DFT results

Within r2SCAN, Ta (space group Im-3m) (constant negative pressure, P = −2 GPa) is found to have a cell parameter a of 3.314 angstrom. Measurements on Ta (bcc, Im-3m) at ambient pressure find a = 3.298 Å (298 K, X-ray diffraction).

S_Ge in diamond-cubic Ge (space group Fd-3m) (q = +1, 1 unpaired spin, defect density 1e20 cm⁻³, RTA at 300 K without phonon-carrier scattering) was studied in PBEsol (partly with r2SCAN force constants) + T-matrix and Boltzmann transport (remark: the same calculation in r2SCAN missed its lab check on dopants that give free carriers; leaves out scattering by the defect's spin or reorientation; from a small supercell, whose images affect the defect strongly; the host's gap nearly or wholly closes in this functional; sensitive to a small gap between the defect's levels), where its phonon frequency at 50% thermal conductivity accumulation equals 1.0 THz and its cutoff phonon mean free path for 50% accumulation of κ_lat equals 570 nm.